Simulation summary

| Crystal | Case | Functional | Remark | Result |
|---|---|---|---|---|
| stepped 4H-SiC(0001) surface with bilayer steps, H-terminated except at the reaction site | reaction N2(g) → N2* (addition to dangling bonds; one N atom bonds to each site) at an atom of a step's edge and the lower terrace's nearest (bare C and bare Si), 2.62 nm² cell | r2SCAN+rVV10 | not checked against measurements | energy change on going from the separated reactants to the product -0.44 eV |
| clean Cu(111) surface | reaction Ru(tmm)(CO)3 → Ru(tmm)(CO)2* + CO* (Ru(tmm)(CO)3 = tricarbonyl(trimethylenemethane)ruthenium) at a full inhibitor layer of benzenethiol (bound by PhSH → C6H5S* + ½ H2; 5.4 per nm²), less one molecule per cell,, 1.48 nm² cell | rev-vdW-DF2//r2SCAN+rVV10 | not checked against measurements; the inhibitors move aside, over an unknown barrier | reaction energy before product desorption, relative to the separated reactants 3.48 eV |
| CH2C(O)CHC(C)O* → CC(O)CHCO* + CH2* on Co(0001) | - | r2SCAN+rVV10//rev-vdW-DF2 | not checked against measurements; its magnetic state may differ from rev-vdW-DF2's | energy change of the surface reaction, each species adsorbed on its own 1.36 eV |
| bare TiN(100) | reaction MoO2Cl2 → MoO2Cl2* (between the inhibitors) at a full inhibitor layer of acetylacetone (enol) (bound by Hacac → C5H7O2* + ½ H2; 3.4 per nm²), less one molecule per cell,, 1.78 nm² cell | optB88-vdW//r2SCAN+rVV10 | not checked against measurements | reaction energy before product desorption, relative to the separated reactants -3.86 eV |